| compound | symmetry | case | theory | remark | result |
|---|---|---|---|---|---|
| wurtzite AlN | - | S_N–Ti_Al pair, charge 0, spin 1, about C3v symmetry, nucleus: S with 3 Al at 2.20 Å and 1 Ti at 2.35 Å, part of the defect, 2.35 Å from the atom with the most spin | DD-PBE0 on HSE06 geometries | - | e²Qq/h of ³³S 3.12 MHz; net spin within the atom's Voronoi cell 0.073 electrons |
| hydroxylated anatase TiO2(001) with 4.7 terminal OH/nm² | - | reaction O-H* + SiH2Cl2 → O-SiH2Cl* + HCl (first ligand exchange), 1.28 nm² cell | rev-vdW-DF2//r2SCAN+rVV10 | not checked against measurements; a more strongly bound state lies off this path | adsorption energy of the reactant before it reacts (negative values mean binding) -0.37 eV |
| Mo3Si | Pm-3n, No. 223 | freestanding 0.74-nm-thick (111)-oriented thin film, 11 atomic layers, both faces Si-terminated, 300 K, current along [10-1], by projection on atomic spheres | r2SCAN | - | ballistic conductance projected onto layer 1 from the top (Si), normalised to the total 1.4 %; ballistic conductance projected onto layer 2 from the top (Mo), normalised to the total 26.4 %; ballistic conductance projected onto layer 3 from the top (Si), normalised to the total 0.6 %; ballistic conductance projected onto layer 4 from the top (Mo), normalised to the total 10.7 %; ballistic conductance projected onto layer 5 from the top (Si), normalised to the total 0.3 %; ballistic conductance projected onto layer 6 from the top (Mo), normalised to the total 19.3 % |
| reaction step from Al(CH3)3Cl* and MoCl4* to Al(CH3)2Cl* and Mo(CH3)Cl4* on the Mo(111) facet | - | - | optB88-vdW//rev-vdW-DF2 | this method puts whole depositions too far uphill | reaction energy E_rxn, non-interacting separate adsorbates -1.35 eV |
| beta-Ga2O3 | C2/m | Li on Ga's site next to interstitial H, on the Ga site with 4 O neighbours at a mean 1.84 Å, net spin 1 μB at charge 0 and 0 μB at charge -1 | HSE06 | such values missed their lab check | Franck–Condon shift dFC in charge state 0, from the geometry of charge state -1 1.03 eV; Huang–Rhys factor in charge state 0, starting from the geometry of charge state -1 24; effective vibrational energy ħΩ of the charge 0 state along the 0/-1 configuration coordinate 37 meV; Franck–Condon shift dFC in charge state -1, from the geometry of charge state 0 1.37 eV; Huang–Rhys factor in charge state -1, starting from the geometry of charge state 0 29; effective vibrational energy ħΩ of the charge -1 state along the 0/-1 configuration coordinate 42 meV |
| amorphous indium gallium zinc oxide with an atomic ratio of In:Ga:Zn = 5:1:6 | - | O atom (bonded to 4 Zn; 3.08 Å from the defect) at interstitial H (charge -1; as a hydroxyl; nearest metals Zn at 2.3 Å, Zn at 2.4 Å, Zn at 2.5 Å, In at 2.9 Å and Zn at 2.9 Å) | LAK on r2SCAN geometries | such values missed their lab check; a learned potential made the glass; it may ionize in a larger cell; metals trap two of the electrons, and in HSE06 such forms are almost never as stable as charge +1; includes a lasting rearrangement of the glass; the sign means little, as η is near 1 | ¹⁷O quadrupole coupling constant (C_Q) -1.61 MHz |
| HfZrO4 | Pc | C on O's site next to Sr on Hf's site, polar orthorhombic phase, Hf and Zr in alternate (001) planes, charge +1, spin 1/2, on the O site with 2 Hf and 2 Zr at a mean 2.19 Å, about C1 symmetry, nucleus: Zr with 7 O at 2.01 to 2.31 Å, 3.26 Å from the atom with the most spin | r2SCAN on HSE06 geometries | this charge is never the stable one; the isotropic part is numerically unsure by about 3 MHz; the isotropic part lacks core polarization; in a test radical the isotropic part was over 25% off the all-electron value | isotropic component of the ⁹¹Zr hyperfine tensor -18.5 MHz |
| B1 MgO | - | Au_Mg, net spin 1 μB at charge +2 and 2 μB at charge +1 | HISS | the spin is unsure | mass-weighted atomic displacement between the relaxed +2 and +1 charge states 1.57 amu^½ Å; maximum atomic displacement between charge states +2 and +1 0.16 angstrom |